Calculated properties

Formula & Symmetry & System & Theory & Remark & Result \\
\hline
(2×1)-reconstructed Si(100) with each dimer atom capped by a single H compared with amorphous SiO$_2$ bearing 4.1 OH/nm² & - & initial uptake of GeH4 with no inhibitor, precursor pressure at the surface 10 Pa & transition-state theory on ωB97M-V//r2SCAN+rVV10 (no better than guessing on published processes) & r2SCAN+rVV10 missed its lab check on sticking probabilities; first steps on ideal surfaces, not a film's selectivity; one patch of a glass that a learned potential made; the reference surface relaxed to a lower form; the slab has a lower form; this approach missed its lab check on selectivity & common logarithm of the H-terminated Si to SiO$_2$ uptake-rate ratio at T = 400 °C -5.8; common logarithm of the H-terminated Si to SiO$_2$ uptake-rate ratio at T = 500 °C -4.9; common logarithm of the H-terminated Si to SiO$_2$ uptake-rate ratio at T = 600 °C -4.2 \\
a-InGaZnO$_4$ at a low density of 4.75 g/cm³ & - & Ga atom (bonded to 4 O; 3.17 Å from the defect) at interstitial H (charge -1; as H on metal; nearest metals Ga at 1.5 Å, In at 3.0 Å, Ga at 3.2 Å, Ga at 3.4 Å and Ga at 3.5 Å) & HSE06 on r2SCAN geometries & such values missed their lab check; a learned potential made the glass; usually not the lowest form at this charge & ⁷¹Ga quadrupolar coupling constant C_Q 24.4 MHz \\
amorphous Si3N4 with 4.3 NH2 and 4.3 NH per nm² & - & MoCl5 adsorbed on a full inhibitor layer of acetic acid (bound by AcOH + NH2* → C2H3O2* + NH3; 4.3 per nm²), less one molecule per cell,, 1.16 nm² cell, gas at 10 Pa & transition-state theory on rev-vdW-DF2//r2SCAN+rVV10 & not checked against measurements; one patch of a glass that a learned potential made; the slab has a lower form; with estimated vibrations & log10 of the equilibrium fractional coverage of the molecular (non-dissociated) precursor state at 400 °C, ignoring its reactions -6.8 \\
F_O defect in a-In-Ga-O (In/Ga = 1/1) & - & - & DD-PBE0 & a learned potential made the glass; not checked against measurements; the sites that gave a value needn't be typical & standard deviation across sites of the reaction energy ΔE for V_O (q = 0) + ½F$_2$ → filled vacancy (q = +1) at E$_F$ = E$_{CBM}$ 0.46 eV; standard deviation across sites of the reaction energy ΔE for V_O (q = +2) + ½F$_2$ → filled vacancy (q = +1) at E$_F$ = E$_{CBM}$ 0.62 eV \\
COH* dissociation into OH* and C* on the Si-terminated PtSi(011) surface (lattice parameters b < a < c) & - & - & harmonic transition-state theory on rev-vdW-DF2 & this method missed its lab check on barriers & base-10 logarithm of the per-site reverse rate constant in s⁻¹ at 300 °C and unit coverages -6.4 \\
a free-standing (101) film of 8 cation layers cut from polar orthorhombic (Pca21) ZrO2 & - & polar axis c, with 1 × (3 O replaced by 2 N) on each face per 37 Å² cell, faces named by its polarization as cut & r2SCAN+rVV10 & not checked against measurements; the film left that phase as it relaxed, and what it became depends on the search & average Bader charge on the cations of cation plane 7, counting from the surface with positive polarization charge 2.58 e; average Bader charge on the cations of cation plane 8, counting from the surface with positive polarization charge 2.45 e \\
S substituting for Co at the Σ9 (221)[1-10] symmetric tilt grain boundary in fluorite CoSi2 & - & one impurity atom per 1.27 nm² & PBEsol & not checked against measurements & free-surface minus interface segregation energy per solute atom (Rice-Wang, negative = embrittling), with the solute at its as-cleaved surface site -2.20 eV \\
α-germanium monoselenide & - & Cu at the Ge position & HSE06 & may be too deep; less sure for a partly filled d or f shell; this method missed its lab check & acceptor ionization energy (0/1-) 0.06 eV; (0/1-) level's depth below the conduction band minimum 1.31 eV \\
Si,C-codoped wurtzite Al$_{0.67}$Sc$_{0.33}$N with 2.08% of the cation sites occupied by Si and 2.08% of the anion sites by C & - & relaxed lattice parameters and positions (zero stress), one Al$_{31}$Sc$_{16}$SiCN$_{47}$ SQS, no configurational averaging & HSE06 & - & c-axis longitudinal speed of sound under open-circuit conditions 8.84 km s⁻¹ \\
loss of one Si atom from adsorbed SiN(CH$_3$)$_2$ to the Mo(111) surface, leaving N(CH$_3$)$_2$* and Si* & - & - & RPBE//rev-vdW-DF2 & - & activation energy from the adsorbed reactant 0.28 eV \\
alpha-quartz GeO2 & P3121 & vacancy of Ge, charge -1, spin 1/2, about C1 symmetry, nucleus: Ge with 4 O at 1.74 to 1.77 Å, 1.77 Å from the atom with the most spin & HSE06 & this charge is never the stable one; the isotropic part lacks core polarization & smallest-magnitude principal value of the ⁷³Ge hyperfine tensor 25.0 MHz; principal HFCC A(⁷³Ge), intermediate in magnitude 26.2 MHz; principal ⁷³Ge HFCC of greatest magnitude 27.3 MHz \\
Al(111) surface carrying 21.8 adsorbed oxygen atoms per nm², with no termination before adsorption & - & surface unit cell of 0.83 nm² & r2SCAN+rVV10 & a rebuilt layer, which a real surface needn't reach; from a provisional projection & average ICOHP of the O-Al bonds for added O coordinated to 3 Al -5.73 eV; ICOBI bond index of the O–Al bonds, averaged over added O with Al coordination number 3 0.52 \\
gas-phase reaction WOCl4(PMe3) → WOCl4 + PMe3 & - & - & CCSD(T)//PBE0-D3(BJ) & - & bond dissociation energy at 298 K (as an enthalpy) 105.2 kJ mol⁻¹ \\
rutile cell of 8 TiO$_2$ formula units with 2 Ti replaced with Ga and 1 O atom removed & - & lowest-energy config. found, (001) film, -2% biaxial strain, SG Cm, ideal rutile axes a ≤ b, single-domain, 0 K, const. strain & r2SCAN+rVV10 with PBEsol's Born charges and ε∞ & this method missed its lab check; functionals disagree on whether it's polar; undoped rutile TiO2 comes out much too soft & static relative permittivity ε$_r$ (lowest principal value) 52.8; median eigenvalue of the static permittivity tensor ε$_s$ 74.9; static dielectric constant κ along the highest-permittivity principal axis 197 \\
O-site vacancy in 1:3 In:Zn amorphous oxide (cation atomic ratio) & - & sample-averaged value & DD-PBE0 & a learned potential made the glass; not checked against measurements; some of its traps are shallow in r2SCAN, and may ionise in a larger cell & energy separation E$_C$ − E$_T$ for the +2/0 transition between the lowest-energy sites of the two charge states -0.04 eV \\
PuNi3-type Ir$_3$Y & - & DFT-r2SCAN optimised crystal structure & LAK + Boltzmann transport with a constant relaxation time & the same calculation in r2SCAN missed its lab check on Hall coefficients for a constant mean free path & ordinary R$_H$ (B ∥ a, B → 0, 295 K) 3.42 ×10⁻¹⁰ m³/C; normal Hall coefficient at 295 K in a weak magnetic field parallel to c (negative for n-type conduction) 3.18 ×10⁻¹⁰ m³/C; directional mean of the ordinary Hall coefficient for ω$_{cτ}$ ≪ 1 at 295 K (R$_H$ < 0 for electrons) 3.34 ×10⁻¹⁰ m³/C \\
atomic C adsorbed on Si-terminated ZrSi2(021) (axes c < a < b) & - & - & rev-vdW-DF2 & - & closest C(ads)–Si(surf) contact 1.79 Å; closest C(ads)–Zr(surf) contact 2.35 Å \\
isolated neutral Br–Hf atom pair & - & lowest electronic state found, head-on collision, vs. center-of-mass energy & scalar-relativistic r2SCAN & not checked against measurements; lacks spin-orbit coupling, which matters here & closest-approach distance at 1 eV 1.851 Å; closest-approach distance at 3 eV 1.788 Å; closest-approach distance at 10 eV 1.644 Å; closest-approach distance at 30 eV 1.438 Å; closest-approach distance at 100 eV 1.161 Å \\
amorphous SiO2 with 4.1 OH per nm² & - & C atom (in C4H10O2Si; bonded to 2 H, O and C; one of 2 alike) of the adsorbed product of the step O-H* + O-Si(OEt)3* → (O)2Si(OEt)2* + EtOH (earlier: Si(OEt)4 binds at O-H and loses OEt as EtOH), coverage 0.69 per nm² & r2SCAN ΔSCF on r2SCAN+rVV10 geometries & not checked against measurements; one small patch, and a learned potential made the glass; the surface is metastable, as it has a lower form; the product may have lower forms & core-level C 1s binding-energy shift (relative to C bonded to 2 H, O and C in gaseous Si(OEt)4) 0.22 eV; initial-state part of the C 1s shift (relative to C bonded to 2 H, O and C in gaseous Si(OEt)4) 0.76 eV; final-state (screening) part of the C 1s shift (relative to C bonded to 2 H, O and C in gaseous Si(OEt)4) -0.54 eV \\
rock salt Al0.75Sc0.25N with Zn on 2.08% of the cation sites and Si on 2.08% of the cation sites & - & stress-free, one quasi-random Al34Sc12SiZnN48 cell & r2SCAN+rVV10 & - & mean net Bader charge of Al 2.53 e; mean net Bader charge of Sc 1.89 e; mean net Bader charge of Zn 1.17 e; mean net Bader charge of Si 3.10 e; mean net Bader charge of N -2.35 e \\
NH$_3$ on Rh(211) & - & 1.07 nm² surface supercell & harmonic free energies on r2SCAN+rVV10//rev-vdW-DF2 & rough, and ignores reactions & equilibrium coverage at 200 °C and 10 Pa NH$_3$ 0.9 per nm²; equilibrium coverage at 300 °C and 10 Pa NH$_3$ 0.9 per nm²; equilibrium coverage at 400 °C and 10 Pa NH$_3$ 0.0 per nm² \\
rutile magnesium difluoride & - & Si at the Mg position & r2SCAN with HSE06 band edges & - & zero-phonon line for hole capture in charge state 0 6.06 eV; relaxation energy E$_{rel}$ (hole capture, initial charge 0) 3.10 eV; average phonon energy ⟨ħω⟩ for hole trapping at a defect of charge 0 47 meV; lower limit of the Huang-Rhys parameter for hole capture at q = 0 66.0; ΔE$_b$ (classical, nonradiative hole capture, q = 0) 0.71 eV; emission FWHM at 300 K for hole capture in charge state 0 1.06 eV \\
aqueous species Sc(HPO$_4$)(H$_2$O)$_5$⁺ & - & pentagonal bipyramidal, singlet, ligand bound by 2 phosphoryl O, protonated at phosphoryl O; ligand, in any protonation state: phosphate & B3LYP-D4/C-PCM with no outer waters & - & highest harmonic frequency 3841 cm^-1 \\
monoclinic (P21/c) Hf0.5Zr0.5O2 with Dy on 6.25% of the cation sites and compensating vacancies on 1.56% of the O sites & - & stress-free, one quasi-random Hf15Zr15Dy2O63 cell & LDA & not checked against measurements & tr(ε$_∞$)/3 5.05 \\